Relaxed structures from a DFT study of these cases, among others:
- the reaction HF(g) → HF(surface, split or whole) on initially bare monoclinic WO3(001), after adsorbing 0.9 HF per nm²
- the reaction HF(g) → HF(surface, split or whole) on initially bare monoclinic WO3(001), after adsorbing 1.8 HF per nm²
- the removal of one surface atom as WO2F2(g) on initially bare monoclinic WO3(001), after adsorbing 1.8 HF per nm²
- the removal of one surface atom as H2O(g) on initially bare monoclinic WO3(001), after adsorbing 1.8 HF per nm²
- the reaction HF(g) → HF(surface, split or whole) on initially bare monoclinic WO3(001), after adsorbing 2.8 HF per nm²
- the removal of one surface atom as WO2F2(g) on initially bare monoclinic WO3(001), after adsorbing 2.8 HF per nm²
- the removal of one surface atom as H2O(g) on initially bare monoclinic WO3(001), after adsorbing 2.8 HF per nm²
- the reaction HF(g) → HF(surface, split or whole) on initially bare monoclinic WO3(001), after adsorbing 3.7 HF per nm²

They can include metastable forms and reference structures, such as a clean host or a free molecule. Learned potentials proposed many of the starting structures, and made any amorphous part.

The surface at one coverage (F6H6O96W32), relaxed in r2SCAN+rVV10 with the first 64 atoms held:
140
Lattice="10.4162 0 0 -0.0416 10.4161 0 0 0 35" pbc="T T F"
O 4.424 1.112 2
O 9.318 1.441 2.007
O 9.612 6.32 2
O 4.089 6.649 2.007
W 4.149 1.048 3.661
W 9.277 1.123 3.662
O 8.126 4.812 3.746
O 2.88 4.854 3.699
W 4.048 6.331 3.662
W 9.336 6.256 3.661
O 2.897 10.02 3.746
O 8.067 10.062 3.699
O 2.665 2.281 3.782
O 5.561 5.127 3.781
O 7.852 7.489 3.782
O 0.332 10.335 3.781
O 7.856 2.3 4.171
O 0.109 2.528 4.24
O 5.28 2.561 4.194
O 0.368 5.108 4.168
O 2.628 7.508 4.171
O 5.297 7.737 4.24
O 0.051 7.769 4.194
O 5.555 10.316 4.168
W 1.564 3.659 4.407
W 6.673 3.763 4.408
W 6.751 8.867 4.407
W 1.444 8.971 4.408
O 9.296 0.739 5.964
O 3.805 1.02 5.976
O 4.067 5.947 5.964
O 8.992 6.228 5.976
O 1.916 3.687 6.095
O 6.723 4.072 6.104
O 7.103 8.895 6.095
O 1.494 9.28 6.104
W 4.215 0.994 7.665
W 9.344 1.102 7.664
O 0.459 2.131 7.727
O 5.624 2.179 7.667
O 8.207 2.538 7.728
O 0.05 4.708 7.725
W 9.402 6.202 7.665
W 4.115 6.31 7.664
O 5.646 7.339 7.727
O 0.395 7.387 7.667
O 2.979 7.746 7.728
O 5.237 9.916 7.725
O 3.039 2.491 8.233
O 5.211 4.751 8.222
O 2.626 5.152 8.223
O 8.226 7.699 8.233
O -0.018 9.959 8.222
O 7.813 10.36 8.223
W 1.601 3.622 8.293
W 6.707 3.693 8.293
O 7.883 5.107 8.284
W 6.788 8.83 8.293
W 1.478 8.902 8.293
O 2.654 10.315 8.284
O 4.554 1.029 9.857
O 9.432 1.367 9.868
O 9.741 6.237 9.857
O 4.203 6.575 9.868
O 6.744 3.217 9.975
O 1.188 3.588 9.979
O 1.515 8.425 9.975
O 6.376 8.797 9.979
O 8.356 4.612 11.535
O 3.098 4.689 11.509
O 5.793 5.098 11.509
O 3.127 9.82 11.535
O 8.285 9.897 11.509
O 0.564 10.306 11.509
W 9.504 0.879 11.557
W 4.121 0.956 11.563
O 2.701 2.087 11.554
W 4.275 6.087 11.557
W 9.308 6.164 11.563
O 7.888 7.295 11.554
O 7.933 2.067 12.12
O 0.114 2.465 12.131
O 5.283 2.53 12.089
W 6.82 3.473 12.062
W 1.532 3.618 12.109
O 0.533 5.143 12.083
O 2.704 7.275 12.12
O 0.054 7.738 12.089
O 5.301 7.673 12.131
W 1.591 8.681 12.062
W 6.719 8.826 12.109
O 5.72 10.351 12.083
O 9.509 0.582 13.676
O 3.926 0.891 13.687
O 4.28 5.79 13.676
O 9.113 6.099 13.687
O 2.017 3.523 13.774
O 6.86 4.049 13.771
O 7.204 8.731 13.774
O 1.631 9.257 13.771
O 5.868 2.073 15.165
O 8.4 2.518 15.225
O 0.639 7.281 15.164
O 3.172 7.726 15.226
W 4.498 0.914 15.382
W 9.313 0.986 15.402
O 0.192 4.56 15.374
W 9.686 6.122 15.382
W 4.084 6.194 15.402
O 5.38 9.768 15.375
O 0.601 1.937 15.542
O 5.788 7.145 15.542
W 6.856 3.737 15.711
W 1.627 8.945 15.711
O 2.692 5.059 15.765
O 7.879 10.267 15.765
O 3.268 2.404 15.876
W 1.716 3.348 15.942
O 5.33 4.609 15.919
O 8.456 7.612 15.875
W 6.903 8.556 15.942
O 0.101 9.817 15.919
O 8.02 5.052 15.971
O 2.791 10.26 15.971
F 4.876 0.984 17.333
F 10.063 6.192 17.332
F 9.275 1.248 17.393
F 6.939 3.016 17.423
F 4.046 6.456 17.393
F 1.71 8.224 17.423
O 1.476 3.518 17.645
O 6.664 8.725 17.645
H 7.961 0.941 18.133
H 6.317 1.016 18.145
H 2.733 6.149 18.133
H 1.09 6.225 18.146
H 1.783 4.826 18.357
H 6.97 10.034 18.357
O 7.115 0.608 18.583
O 1.887 5.816 18.583
